First-principles data

At the transition-state theory on ωB97M-V//r²SCAN+rVV10 level, the reaction O-H* + Hf(NMe2)4 → O-Hf(NMe2)3* + HNMe2 (Hf(NMe2)4 = tetrakis(dimethylamido)hafnium) at a full inhibitor layer of trimethoxy(phenyl)silane (bound by SiPh(OMe)3 + H* → SiC8H11O2* + CH4O; 2.1 per nm²) on amorphous SiO₂ with 4.1 OH/nm² (1.45 nm² cell, gas at 10 Pa) (remark: not checked against measurements; one patch of a glass that a learned potential made; the slab has a lower form; the top may be a constrained point on the way into the layer; with estimated vibrations) shows a lg(r_net / s⁻¹) per site, competing pathways excluded, T = 150 °C of -2.0, a lg(r_net / s⁻¹) per site, competing pathways excluded, T = 250 °C of -3.0 and a lg(r_net / s⁻¹) per site, competing pathways excluded, T = 350 °C of -3.6.

According to r2SCAN meta-GGA, the 180° domain wall on the (314̄0) plane in wurtzite MgSe (an IDB* with a kink every 3½ cells, whose step moves those kinks, at +3% biaxial strain across the polar axis) (remark: not checked against measurements) has a σ_DW of 62.1 mJ/m², a domain-wall migration barrier per unit area of 33.0 mJ/m² and a change in polarization across the domain wall of 89.7 μC cm⁻².

At the ωB97M-V/SMD//B3LYP-D4 with no outer waters level, the aqueous [BF₂(OH)₂]⁻ ion (tetrahedral, singlet) shows a WBI(B–F) of 0.67 and a WBI(B–OH) of 0.81.

According to r²SCAN+rVV10, one Ag atom on free-standing monolayer 1H-MoSe2 with two neighbouring empty Se columns (at the transition state for passing through) has a ΔE_def(sheet) of 0.40 eV.

According to r²SCAN+rVV10, a vacuum-separated Hf₀.₅Zr₀.₅O₂ (001) slab containing 6 cation planes and constructed from the non-centrosymmetric orthorhombic structure (space group Pca2_1) (polar axis c, Hf and Zr in alternate planes, 1×2 cell, with 2 × (OH⁻ added on the positive face and H⁺ added on the negative face), doped with 1 Ge for Hf per 53 Å² cell, dopants in the middle layers) (remark: not checked against measurements) has an avg. effective CN of Ge of 4.7, a mean Ge–ligand bond length of 1.864 Å, a mean net atomic charge of Ge from Bader analysis of 2.47 e and a mean Δ(bond vector) far from dopants of 0.04 Å.

At the HSE06 on r²SCAN geometries level, a Ga atom (bonded to 4 O; 3.66 Å from the defect) at an O vacancy holding one H (charge +1; as H on metal; the missing O was bonded to 1 Ga and 3 Zn; nearest metals Zn at 1.7 Å, Zn at 1.8 Å, Zn at 2.6 Å, Ga at 3.2 Å and Ga at 3.2 Å) in amorphous gallium zinc oxide with an atomic Ga:Zn ratio of 1:1 (remark: such values missed their lab check; a learned potential made the glass; includes a lasting rearrangement of the glass) shows a ⁷¹Ga quadrupolar coupling constant C_Q of 15.7 MHz.

At the r²SCAN+rVV10 level, O-deficient t-Hf₀.₇₅Zr₀.₂₅O₂ (P42/nmc) with 4.69% of O sites vacant and uncompensated (stress-free, one quasi-random Hf24Zr8O61 cell) (remark: this method missed its lab check) shows a ΔE relative to the polar Pca2_1 phase of 54.1 meV per formula unit.

At the B2GP-PLYP-D3(BJ)//ωB97X-D3(BJ) level, gaseous Ge(O)H2 (name: dihydridooxogermanium) (remark: not checked against measurements) shows an EA_vert of 0.39 eV, an adiabatic electron affinity of 0.98 eV and a vertical detachment energy of the anion of 1.77 eV.

At the r2SCAN meta-GGA level, the Σ59 (553)[1-10] symmetric tilt grain boundary in fluorite CoSi2 (remark: a lower structure may exist) shows a minimum Co-Co distance of 2.53 Å, a min. Co-Si interatomic distance, d_min of 2.08 Å and a minimum Si-Si distance of 2.35 Å.

According to r2SCAN meta-GGA, a Ga atom (bonded to 5 O; 2.23 Å from the defect) at an O vacancy holding one H (charge -1; as H on metal; the missing O was bonded to 1 In, 1 Ga and 2 Zn; nearest metals Zn at 1.6 Å, Zn at 1.9 Å, Ga at 2.2 Å, In at 2.6 Å and Ga at 3.0 Å) in a-InGaZnO₄ (cooling rate 3 K/ps) (remark: such values missed their lab check; a learned potential made the glass; metals trap two of the electrons, and in HSE06 such forms are almost never as stable as charge +1) has a ⁷¹Ga quadrupolar coupling constant C_Q of 21.3 MHz and a quadrupole asymmetry parameter η of 0.08.

According to r²SCAN+rVV10, perovskite-type BaSnO₃ ((111) film at +2% biaxial strain, space group R-3m, pseudocubic axes a ≤ b ≤ c) (remark: this method missed its lab check; functionals give different space groups; r2SCAN+rVV10 missed a lab check of how strain shifts anatase's soft mode) has a soft-mode frequency along the a axis of 117 1/cm, a soft-mode wavenumber along b of 117 1/cm, a frequency of the c-polarised soft phonon of 118 1/cm, a soft-mode dielectric strength normalised to the sum over all polar phonons (E ∥ a) of 0.23, a soft-mode fraction of the ionic dielectric constant along b of 0.23 and a soft-mode dielectric strength normalised to the sum over all polar phonons (E ∥ c) of 0.30.

At the PBEsol ΔSCF on r²SCAN geometries level, Cᵢ-Hᵢ in C (Fd3̄m, #227) (charge -1, atom: C with 3 C at 1.31 to 1.41 Å, bonded to the defect's own C) (remark: such values missed their lab check) shows a C 1s XPS chemical shift relative to the defect-free host of -5.91 eV.

According to PBEsol on r²SCAN+rVV10 geometries, rutile TiO2 with 4 interstitial H and 1 Ti vacancy in 16 formula units (lowest arrangement found, stress-free, space group C2/m, the ideal rutile cell's axes a ≤ b) (remark: this method missed its lab check) has an aa component of the electronic dielectric tensor of 6.71, an ε_∞ (E ∥ b) of 6.71 and an optical-frequency dielectric constant for E ∥ c of 8.02.

At the PBE0-D3(BJ)//ωB97X-D3(BJ) level, the gas-phase dissociative electron attachment e⁻ + GeH3(vinyl) → GeH3 + C2H3⁻ (remark: not checked against measurements) shows a thermochemical threshold E_th(0 K) of 3.02 eV.

At the rev-vdW-DF2 level, Al(CH₃)₃* on F-precovered Mo(110), 10.7 F nm⁻² (1.12 nm² cell) (remark: this method missed its lab check on clean surfaces; the layer rearranges into a higher form than its reference, and a lower one may exist; an adsorbed state may be short-lived; the layer has a lower arrangement that the search missed) shows an adsorption energy penalty vs. the clean surface (positive = weaker binding) of 0.28 eV.

At the r2SCAN meta-GGA level, an O atom (bonded to 1 In and 3 Zn; 3.64 Å from the defect) at interstitial H (charge -1; as a hydroxyl; nearest metals Zn at 2.3 Å, Zn at 2.4 Å, Zn at 2.5 Å, Zn at 2.7 Å and Zn at 2.9 Å) in amorphous indium zinc oxide with an atomic In:Zn ratio of 1:3 (remark: such values missed their lab check; a learned potential made the glass; it may ionize in a larger cell; metals trap two of the electrons, and in HSE06 such forms are almost never as stable as charge +1; includes a lasting rearrangement of the glass) shows a C_Q (e²qQ/h) of ¹⁷O of -2.42 MHz and a quadrupole asymmetry parameter η of 0.16.

At the B2GP-PLYP-D3(BJ)//ωB97X-D3(BJ) level, the gas-phase dissociative electron attachment e⁻ + GaMe2(OiPr) → GaMe2⁻ + OiPr (remark: not checked against measurements) shows a thermochemical threshold E_th(0 K) of 3.30 eV.

According to a mean-field microkinetic model on r²SCAN+rVV10//rev-vdW-DF2 (worse than guessing on published processes), thermal ALD of RuSi on Ru/Si-terminated CsCl-type RuSi(110) from Ru(chd)(CO)3, then SiH4, then H2 (doses: 10 Pa for 2 s then 100 Pa for 10 s then 100 Pa for 10 s, with 5 s purges, chd: 1,3-cyclohexadiene) (remark: this model missed its lab check; growth from the precursor alone may be false; the model has no sink for the precursor's carbon, so any that stays limits growth; no growth of RuSi, with solid SiO2 favoured; that may be false, as this functional puts deposition too far uphill; not yet steady) has a net growth per cycle (GPC) of Ru at 100 °C of 0.0056 atoms/nm² and a net growth per cycle (GPC) of Si at 100 °C of 0.0083 atoms/nm².

At the PBEsol + Boltzmann transport with a constant mean free path level, LuAg₂ (I4/mmm, #139) (r2SCAN structure) (remark: the same calculation in r2SCAN missed its lab check) shows a normal Hall coefficient at 295 K (low field along a, negative for n-type conduction) of -3.43 ×10⁻¹⁰ m³/C, an ordinary part of the weak-field Hall coefficient at 295 K for H//c (R_H < 0 if electron-like) of 2.94 ×10⁻¹⁰ m³/C and a directionally averaged low-field Hall coefficient R_0 at T = 295 K of -1.30 ×10⁻¹⁰ m³/C.

At the r²SCAN+rVV10//rev-vdW-DF2 level, the reaction Ru(C2H5)Cp(CO)2* → Ru(CH3CH)Cp(CO)2* + H* on Ru(0001) precovered with 3.8 NH per nm² (1.59 nm² cell) (remark: the same calculation in rev-vdW-DF2 missed its lab check on clean surfaces' barriers) shows an activation barrier relative to the adsorbed reactant of 0.61 eV, a transition-state energy referenced to the vapor-phase reactant of -2.14 eV and an E_TS(covered) − E_TS(clean), both relative to the gas phase of 0.92 eV.

According to HSE06 + transition-state theory with a kT/h prefactor, missing O atom near the interface of a GeO₂ film on Ge(001) (1.9 Å into the amorphous GeO2 from interface 1, total charge 0, reaction: Ge-Ge + H2 → Ge-H + H-Ge) (remark: one path at one site in one model; may include a change elsewhere in the stack; not checked against measurements) has a decadic logarithm of the forward rate constant in 1/s, corrected for zero-point energy, at 125 °C of -15.6, a decadic logarithm of the forward rate constant in 1/s, corrected for zero-point energy, at 400 °C of -3.7, a log10(k_reverse [s⁻¹]) at 125 °C, incl. ZPE of -9.4 and a log10(k_reverse [s⁻¹]) at 400 °C, incl. ZPE of -0.1.

At the r²SCAN+rVV10 level, PH₃ adsorbed on clean Si(100)-(2×2), primitive cell, buckled dimers (coverage 0.85 per nm², intact) shows a q_ads (Bader, net) of -0.01 e and an adsorption-induced vacuum level shift of -0.76 eV.

According to RPBE ΔSCF on r²SCAN+rVV10 geometries, a surface Ti atom (bonded to 5 N, and to C of the adsorbate; 0.1 Å below the adsorbate-free surface's top heavy atom; one of 2 alike) beside intact adsorbed CoCp(CO)2 on bare, unpassivated (100) TiN (coverage 0.86 per nm²) (remark: its lab check passed, but had no case like this; partly dissociated, with a bond stretched by over 18%) has a Ti 2p3/2 chemical shift referenced to the substrate's own Ti 2p3/2 line of 0.08 eV.

According to optB88-vdW//rev-vdW-DF2, PF₃* -> PF₂* + F* on δ-Ni₂Si(100) with Ni termination, in the b < a < c setting (remark: the same calculation in rev-vdW-DF2 missed its lab check) has an activation barrier relative to the adsorbed reactant of 1.16 eV and a transition-state energy referenced to the vapor-phase reactant of -0.47 eV.